First-principles data

r2SCAN gives La2Ga6AlB (#164) a density of 6.25 g/cm³, a cohesive energy of 3.70 eV/atom and a states at Fermi level of 0.414 per eV per atom.
r2SCAN+rVV10 gives TaNiB (#63) a density of 12.72 g/cm³, an energy above competing phases of 36 meV/atom, a cohesive energy of 7.17 eV/atom and a states at Fermi level of 0.33 per eV per atom.
r2SCAN gives Ti4MnRu3 (#123) a density of 7.93 g/cm³, an energy above competing phases of 4 meV/atom, a cohesive energy of 5.76 eV/atom and a states at Fermi level of 0.32 per eV per atom.
r2SCAN+rVV10 gives V3Te2 (#139) a density of 6.83 g/cm³, an energy above competing phases of 247 meV/atom, a cohesive energy of 4.22 eV/atom and a states at Fermi level of 0.42 per eV per atom.